Calculated properties

Task: estimate the HSE06 hybrid DFT result for Sr2As2O2TeSe2 [C2/m] (remark: doubtful: it includes the strain energy of another functional's geometry).
Answer: energy of mixing from Sr2As2O2Te3 and Sr2As2O2Se3 in the C2/m structure 10.48 meV/atom